Computed values

orthorhombic ZrSiGe (No. 22)
functional: GGA-PBE
heat of formation: -0.5 eV per atom

rhombohedral Bi₂RuFeO₆ (No. 146)
functional: r²SCAN
remark: doubtful: it includes the strain energy of another functional's geometry
heat of formation: -1.3 eV per atom

trigonal VMoN₂ (No. 156), P3m1-ordered, unlike-pair fraction 19%
functional: PET-MAD-S 1.6 (machine-learned potential)
heat of formation: -0.9 eV per atom

trigonal ScAlTe₃ (No. 156)
functional: PBE+D3(BJ)
heat of formation: -0.6 eV per atom

orthorhombic PtCo₂Si₆ (No. 71)
functional: GGA-PBEsol
heat of formation: -0.6 eV per atom

trigonal Sn₂ZnTe₃ (No. 164)
functional: GGA-PBE
heat of formation: -0.2 eV per atom

rocksalt NbN
functional: GGA-PBEsol
heat of formation: -1.2 eV per atom
observed: NbN (ε, hexagonal, P63/mmc): formation enthalpy -234 kJ/mol

Li2ZrSO6 (R3)
functional: r²SCAN
remark: doubtful: two programs disagree under PBEsol
heat of formation: -2.1 eV per atom

rhombohedral TaSTe (No. 160)
functional: r2SCAN+D3(BJ)
heat of formation: -0.8 eV per atom

tetragonal ZnSnO₂ (No. 129)
functional: r²SCAN
remark: doubtful: it includes the strain energy of another functional's geometry
heat of formation: -1.3 eV per atom

Pb2HfTiO6 (I4/m)
functional: MACE-MPA-0 (machine-learned potential)
heat of formation: -2.6 eV per atom

PbZnSSe (Pmm2)
functional: WC
remark: doubtful: it includes the strain energy of another functional's geometry
heat of formation: -0.4 eV per atom